Compound & Space group & Case & Functional & Remark & Result & experimental value \\
\hline
ZnAl4As4S & R3m & -3.6% biaxial strain in the (0001) plane, other dimensions held & DFT (LDA) & - & orientationally averaged effective hole mass (harmonic average) 0.311 m_0 & - \\
β-aluminum titanate & Cmcm & +2.4% equibiaxial strain in (001) & DFT-r2SCAN & - & orientationally averaged effective hole mass (harmonic average) 0.997 m_0; half-trace of the in-plane stress tensor (compression negative) 9.024 GPa & - \\
orthorhombic cesium oxide & Pnnm & - & DFT-r2SCAN & - & calculated density 4.730 g/cc; mean nearest-neighbour (NN) spacing 2.844 Å; cell parameter a 6.354 Å; b 7.202 Å; c 4.324 Å; closest interatomic contact involving cesium 2.844 Å & Cs2O (R-3m): density = 4.65 g/cm³ \\
orthorhombic Mn$_3$Pt$_4$Ni$_4$ & Immm & - & DFT-PBEsol & not the ground state & atomic volume 12.7 Å³/atom & - \\
NpC6 & P4/mmm & - & PBEsol+SOC & not the ground state & mean density of states in a window of roughly ±0.4 eV centred on E$_F$ 0.808 states/eV per atom; largest on-site spin moment 3.183 μ_B; maximum magnitude of the site-projected orbital moment 2.566 μ_B & - \\
monoclinic AuAg$_2$Sn$_4$ & C2/m & - & PET-OMat-S (machine-learned potential) & without LO-TO splitting & highest optical phonon frequency at Γ 138 cm-1 & - \\
tetragonal Co$_3$Pd$_2$Si$_5$ & P4/mmm & - & DFT (LDA) & doubtful: it includes the strain energy of another functional's geometry & E$_f$ -0.45 eV/atom & - \\
rhombohedral LiBi$_2$NbO$_6$ & R3 & R3 chemical order, 40% hetero-pairs & HSE12s & doubtful: a label or description may not fit the structure that was computed & calculated energy gap 3.48 eV & - \\
rhombohedral YCr$_2$AlO$_6$ & R3 & R3 chemical order, 62% hetero-pairs & DFT-HSE06 & not the ground state & net magnetic moment μ 0.60 μ_B/atom & - \\
Sc4ZrTaCo6 & I4/mmm & - & HSE12s & - & atomic volume 16.8 Å³/atom & - \\
monoclinic Mn$_3$IrRhTe$_8$ & Cm & P = 4 GPa & DFT-HSE06 & doubtful: it relaxed to a cell whose proportions differ from the given one's by over 8% & net magnetic moment μ 0.87 μ_B/atom & - \\
orthorhombic TiTaIrNi$_5$ & Pmm2 & - & DFT-r2SCAN & - & Hill-averaged shear modulus G$_H$ 116.4 GPa; isotropic Young's modulus in the Voigt–Reuss–Hill (VRH) scheme 300.5 GPa; polycrystalline Poisson's ratio ν (Hill average) 0.291; longitudinal wave speed c$_L$ in a polycrystal 5.710 km/s; transverse elastic wave velocity in the polycrystal 3.102 km/s; θ$_D$ from elastic constants 446.9 K & - \\
L12 TiCo$_3$ & Pm$\bar{3}$m & uniaxially strained by +0.75% along [111] & DFT (LDA) & - & mean density of states in a window of roughly ±0.2 eV centred on E$_F$ 1.468 states/eV per atom; mean carrier speed at the Fermi energy 2.259 10⁵ m/s; largest on-site spin moment 0.000 μ_B & - \\
cubic manganese aluminum & Pm$\bar{3}$m & uniaxially strained by +0.75% along [111] & DFT (LDA) & - & atomic volume 11.9 Å³/atom & - \\
tetragonal BaCuPS$_4$ & I$\bar{4}$ & - & SevenNet-l3i5 (machine-learned potential) & - & bulk elastic modulus 32 GPa & - \\
tetragonal Ba$_2$Pt$_2$Pd$_2$Sb$_3$ & I$\bar{4}$m2 & - & rev-vdW-DF2 & - & mean density of states in a window of roughly ±0.2 eV centred on E$_F$ 0.421 states/eV per atom & - \\
rhombohedral Ti$_3$S$_2$SeTe$_3$ & R3 & - & rev-vdW-DF2 & - & mean density of states in a window of roughly ±0.2 eV centred on E$_F$ 0.485 states/eV per atom & - \\
Cu2SO3 & P21/c & +1.6% biaxial strain in the (010) plane, other dimensions held & DFT-r2SCAN & - & mean nearest-neighbour (NN) spacing 1.711 Å; distance from sulfur to the closest atom in its first coordination shell 1.522 Å; longest S bond length in the first coordination shell 1.536 Å & - \\
B20 manganese monosilicide & - & - & WC & - & net magnetic moment μ 0.50 μ_B/atom & saturation moment per atom = 0.2 μB (B20, spontaneous moment per Mn; helimagnetic in zero field) \\
tetragonal TaNb$_2$Mo$_3$ & I4/mmm & I4/mmm chemical order, 67% hetero-pairs & DFT-r2SCAN & - & atomic volume 16.7 Å³/atom & - \\
rhombohedral BaLa$_2$PbO$_6$ & R$\bar{3}$ & - & TASK & - & orientationally averaged effective hole mass (harmonic average) 1.060 m_0; median optical transition energy E$_{med}$ 9.516 eV & - \\
CrTa4NbGe6 & P2/m & - & PET-OMat-S (machine-learned potential) & - & lowest zone-center optical phonon frequency (negative if imaginary) -70.83 cm-1 & - \\
Cu6SnO8 & Fm-3m & at 6 GPa & DFT-r2SCAN & - & atomic volume 12.3 Å³/atom & - \\
tetragonal Y$_2$NBi & P4/nmm & strained +2.25% in shear between [100] and [001] & vdW-DF-C09 & - & mean density of states in a window of roughly ±0.2 eV centred on E$_F$ 0.114 states/eV per atom & - \\